compound  space group  system  method  remark  specific surface energy [J/m^2]
(010)-oriented HfO4Zr surface  Pc, #7  5.0 Å film  SevenNet-0 (machine-learned potential)  -  1.29
(110)-oriented InMnNi2 surface  Fm-3m, #225  4.3 Å film  PBE  -  1.29
(111)-oriented Cl6Tl2W surface  Fm-3m, #225  5.8 Å film  r²SCAN+SOC  doubtful: it includes the strain energy of another functional's geometry  0.07
(110)-oriented BrCs3I2 surface  P4/mmm, #123  12.5 Å film  SevenNet-0+D3(BJ) (machine-learned potential)  -  0.16